First-principles data

[LDA] Mg4Zn2CoNiF16 (space group P-1) (remark: doubtful: it includes the strain energy of another functional's geometry): formation energy = -2.92 eV per atom
[PET-OMat-S (machine-learned potential)] Zr3Ti3FeSe2 (space group P31m): formation energy = -0.62 eV per atom